Calculated properties

At the HSE06 level, an antimony dopant on a zirconium site in monoclinic zirconia (space group P2_1/c) (charge 0, spin 1/2, about C1 symmetry, nucleus: Zr with 7 O at 2.05 to 2.28 Å, 3.89 Å from the atom with the most spin) (remark: this charge is never the stable one; the isotropic part is numerically unsure by about 3 MHz; the isotropic part lacks core polarization) shows a ⁹¹Zr hyperfine interaction tensor eigenvalue closest to zero of -4.11 MHz, an intermediate-magnitude principal value of the ⁹¹Zr hyperfine tensor of -4.72 MHz and a largest-magnitude principal value of the ⁹¹Zr hyperfine tensor of -8.66 MHz.
At the HSE06 level, a native oxygen interstitial neighboring a native oxygen interstitial in ordered Hf0.5Zr0.5O2 (space group Pc) (polar orthorhombic phase, Hf and Zr in alternate (001) planes, charge +1, spin 1/2, about C1 symmetry, nucleus: Zr with 7 O at 2.04 to 2.25 Å, 2.18 Å from the atom with the most spin) (remark: this charge is never the stable one; the isotropic part is numerically unsure by about 3 MHz; the isotropic part lacks core polarization) shows a ⁹¹Zr hyperfine interaction tensor eigenvalue closest to zero of 0.85 MHz, an intermediate-magnitude principal value of the ⁹¹Zr hyperfine tensor of 2.61 MHz and a largest-magnitude principal value of the ⁹¹Zr hyperfine tensor of 3.36 MHz.